CsZnBr3 (space group C2/m, No. 12), (110) slab, t_film = 7.7 Å
functional: SevenNet-l3i5 (machine-learned potential)
surface energy γ: 0.05 J m⁻²